DFT results

an O dangling bond (backed by one Hf) near the interface of amorphous HfO2 on monolayer MoS2 (2.0 Å into the amorphous HfO2 from interface 1) was studied in r2SCAN+rVV10 (remark: one site in one model; a metastable level in HSE06; the same calculation in HSE06 missed its lab check), where its transition level above valence band of monolayer MoS2 (+1/0) equals 0.27 eV and its transition level above valence band of monolayer MoS2 (0/-1) equals 0.58 eV.